[r2SCAN] TiP2O7 (space group P2_1/c, monoclinic): average atomic basin volume of titanium from Bader analysis = 6.7 Å³, average atomic basin volume of phosphorus from Bader analysis = 2.8 Å³, average atomic basin volume of oxygen from Bader analysis = 16.1 Å³
[r2SCAN+U] ZnMnSiO4 (space group Cmcm): valence-band separation E_v1 − E_v2 within the VBM spin channel = 0.19 eV
[r2SCAN] ZrZn2In (space group P4/mmm, tetragonal): ε_2 at 3 eV excluding the intraband (Drude) term = 16, ε_2 at 5 eV excluding the intraband (Drude) term = 13
[r2SCAN+rVV10] CuIn3P2Te2 (space group P-4m2, tetragonal): band center ε_3p − E_VBM of occupied P states = -3.44 eV, Te 5s electron count per atom (filled states) = 1.7, band center ε_5s − E_VBM of occupied Te states = -11.62 eV, Te 5p electron count per atom (filled states) = 4.5, band center ε_5p − E_VBM of occupied Te states = -3.15 eV